{"formula": "titanium in place of an tungsten atom in amorphous W39Si23N38", "case": "unweighted average over sites", "xc": "RPBE on r²SCAN geometries", "remark": "not checked against measurements; a learned potential made the glass; sites were chosen for an easy hop of the host's atom", "binding energy of the solute–V_W pair at neighbouring sites (positive = bound) [eV]": -0.21, "migration barrier into a neighboring W vacancy [eV]": 0.77, "activation energy of the vacancy hop relative to that of W itself (difference in barriers minus vacancy binding) [eV]": -0.30}